DFT-PBE run on trigonal Cd3Mg3S5Se (space group P3m1), strained +2.25% in shear between [1-100] and [11-20] finished: mean distance to the closest neighbouring atom = 2.515 Å, shortest Mg nearest-neighbour distance = 2.461 Å, longest Mg–neighbour distance in the first coordination sphere = 2.598 Å
DFT-PBEsol run on rhombohedral VHf4N5 (space group R-3m), lattice fixed to that of Ti4VN5 finished: mean distance to the closest neighbouring atom = 2.077 Å, mean bond length between the Hf site and its 6 nearest neighbours = 2.114 Å
DFT-r2SCAN run on monoclinic Na2CO3 (space group C2/m), biaxially strained by +3% in the (001) plane, cell otherwise fixed finished: mean distance to the closest neighbouring atom = 1.680 Å, shortest O nearest-neighbour distance = 1.290 Å, longest O–neighbour distance in the first coordination sphere = 1.293 Å
DFT-PBEsol run on Ti2PSn (space group P63/mmc), on the lattice of Ti2BSn finished: mean distance to the closest neighbouring atom = 2.433 Å, mean bond length between the P site and its 6 nearest neighbours = 2.312 Å
DFT-PBE run on MnCu2Br6, 2D form, biaxial strain ε∥ = +0.75% finished: mean distance to the closest neighbouring atom = 2.375 Å, thickness between the outermost atoms = 2.975 Å, shortest Br nearest-neighbour distance = 2.357 Å, longest Br–neighbour distance in the first coordination sphere = 2.517 Å
DFT-PBE run on trigonal NbHf5C3N3 (space group P3m1), biaxially strained by +1% in the (0001) plane, cell otherwise fixed finished: mean distance to the closest neighbouring atom = 2.289 Å, shortest N nearest-neighbour distance = 2.290 Å, longest N–neighbour distance in the first coordination sphere = 2.333 Å
DFT-PBE run on cubic PbY3C (space group Pm-3m), lattice fixed to that of La3PbC finished: mean distance to the closest neighbouring atom = 2.838 Å, mean bond length between the Y site and its 2 nearest neighbours = 2.621 Å
DFT-PBEsol run on PbTiO3 (space group Pm-3m), on the lattice of PbHfO3 finished: mean distance to the closest neighbouring atom = 2.224 Å, mean bond length between the Ti site and its 6 nearest neighbours = 2.054 Å